| Crystal | Space group | System | Method | Lattice thermal conductivity along the a axis within a single 100 nm grain [W/mK] | b-axis lattice thermal conductivity of a single 100 nm grain [W/mK] | Lattice thermal conductivity along the c axis within a single 100 nm grain [W/mK] |
|---|---|---|---|---|---|---|
| BiCa3Cl3O3 | Pnma, no. 62 | at 300 K | r²SCAN | 0.70 | 0.90 | 0.42 |